First-principles data

r²SCAN gives the (10-10) surface of ScAuSn [P63mc] (7.8 Å film) a mean distance to the nearest neighbour of 2.766 Å, a distance between the film's outermost nuclei of 6.760 Å and a shortest distance between two atoms of 2.708 Å.
r²SCAN predicts that the (001) surface of Pd5Se2 [C2/c] (10.9 Å film) has a mean distance to the nearest neighbour of 2.431 Å, a distance between the film's outermost nuclei of 10.59 Å and a shortest distance between two atoms of 2.361 Å.
r²SCAN predicts that the (100) BaPt4Si4 surface [I4/m, No. 87] (12.7-Å-thick slab) has a mean distance to the nearest neighbour of 2.472 Å, a distance between the film's outermost nuclei of 11.24 Å and a shortest distance between two atoms of 2.321 Å.
PBEsol gives a (110) film of TiVO4 (about 14 Å thick ({112} on the underlying tetragonal axes), with Se for the outermost O) a mean distance to the nearest neighbour of 1.877 Å, a height between the outermost atoms of 14.83 Å and a distance from a replaced site to the nearest atom of the rest of the film of 2.252 Å.
PBEsol predicts that the (100) Tb2Ni2Sn surface [P4/mbm, No. 127] (3.6-Å-thick slab) has a mean distance to the nearest neighbour of 2.503 Å, a distance between the film's outermost nuclei of 2.648 Å and a shortest distance between two atoms of 2.419 Å.
r²SCAN gives the (110) surface of Y3Ag2Al [P4/mmm] (5.0 Å film) a mean distance to the nearest neighbour of 2.968 Å, a distance between the film's outermost nuclei of 2.762 Å and a shortest distance between two atoms of 2.934 Å.
HSE06+D3 gives a sheet of HfZrS2Se2 [P21/m] (4 layers) a mean distance to the nearest neighbour of 2.577 Å, a height between the outermost atoms of 21.62 Å and a mean spacing of the layers of 6.145 Å.
r2SCAN+rVV10 predicts that a two-dimensional crystal of MnPd2O6 [P-31m, No. 162] (number of layers: 2) has a mean distance to the nearest neighbour of 1.934 Å, a height between the outermost atoms of 6.241 Å and a mean spacing of the layers of 4.306 Å.
r²SCAN predicts that the (101) NbSiSb surface [P4/nmm, No. 129] (13.3-Å-thick slab) has a mean distance to the nearest neighbour of 2.682 Å, a distance between the film's outermost nuclei of 12.61 Å and a shortest distance between two atoms of 2.490 Å.
r²SCAN predicts that the (110) La2RhPdGe4 surface [Amm2, No. 38] (7.7-Å-thick slab) has a mean distance to the nearest neighbour of 2.613 Å, a distance between the film's outermost nuclei of 6.183 Å and a shortest distance between two atoms of 2.363 Å.
r²SCAN predicts that the (001) Sc6Ru5Co surface [Immm, No. 71] (20.0-Å-thick slab) has a mean distance to the nearest neighbour of 2.717 Å, a distance between the film's outermost nuclei of 17.89 Å and a shortest distance between two atoms of 2.673 Å.
r²SCAN predicts that the (100) NaAlSi surface [P4/nmm, No. 129] (8.2-Å-thick slab) has a mean distance to the nearest neighbour of 2.689 Å, a distance between the film's outermost nuclei of 6.168 Å and a shortest distance between two atoms of 2.425 Å.
r²SCAN predicts that the (10-10) Mg4Pt2PdAu surface [R-3m, No. 166] (5.2-Å-thick slab) has a mean distance to the nearest neighbour of 2.644 Å, a distance between the film's outermost nuclei of 3.932 Å and a shortest distance between two atoms of 2.588 Å.
r²SCAN predicts that the (010) TaNb3As2P2 surface [Cm, No. 8] (5.1-Å-thick slab) has a mean distance to the nearest neighbour of 2.457 Å, a distance between the film's outermost nuclei of 3.689 Å and a shortest distance between two atoms of 2.278 Å.
PBEsol predicts that a (10-10) thin film of YbZnPb (about 8 Å thick, with mercury in place of the outermost zinc) has a mean distance to the nearest neighbour of 2.981 Å, a height between the outermost atoms of 7.382 Å and a distance from a replaced site to the nearest atom of the rest of the film of 3.120 Å.
HSE06 predicts that the (110) La3AuS6 surface [P-1, No. 2] (14.2-Å-thick slab) has a mean distance to the nearest neighbour of 2.582 Å, a distance between the film's outermost nuclei of 13.32 Å and a shortest distance between two atoms of 2.349 Å.
r²SCAN gives the (110) NbMoGe4 surface [C2/m, No. 12] (9.3-Å-thick slab) a mean distance to the nearest neighbour of 2.641 Å, a distance between the film's outermost nuclei of 8.117 Å and a shortest distance between two atoms of 2.615 Å.
HSE06 predicts that the (100) K2CdGeSe4 surface [I-42m, No. 121] (7.9-Å-thick slab) has a mean distance to the nearest neighbour of 2.649 Å, a distance between the film's outermost nuclei of 6.839 Å and a shortest distance between two atoms of 2.370 Å.
HSE06 predicts that the (100) Cs2Rb2OAt2 surface [I4/mmm, No. 139] (14.2-Å-thick slab) has a mean distance to the nearest neighbour of 3.092 Å, a distance between the film's outermost nuclei of 11.63 Å and a shortest distance between two atoms of 2.699 Å.
r²SCAN gives the (11-20) BaCaNi4Ge2 surface [P-6m2, No. 187] (10.2-Å-thick slab) a mean distance to the nearest neighbour of 2.494 Å, a distance between the film's outermost nuclei of 9.576 Å and a shortest distance between two atoms of 2.310 Å.
PBEsol predicts that the (10-10) surface of Mn2Ge [P63/mmc] (14.2 Å film) has a mean distance to the nearest neighbour of 2.422 Å, a distance between the film's outermost nuclei of 13.39 Å and a shortest distance between two atoms of 2.352 Å.
HSE06 predicts that the (100) RaAgPoF surface [P4/nmm, No. 129] (9.4-Å-thick slab) has a mean distance to the nearest neighbour of 2.740 Å, a distance between the film's outermost nuclei of 7.893 Å and a shortest distance between two atoms of 2.574 Å.
HSE06 gives the (010) surface of InGaBP3 [Cm] (7.3 Å film) a mean distance to the nearest neighbour of 2.117 Å, a distance between the film's outermost nuclei of 6.090 Å and a shortest distance between two atoms of 1.920 Å.
r²SCAN predicts that the (010) surface of V4Pd [Fmmm] (8.5 Å film) has a mean distance to the nearest neighbour of 2.518 Å, a distance between the film's outermost nuclei of 6.631 Å and a shortest distance between two atoms of 2.460 Å.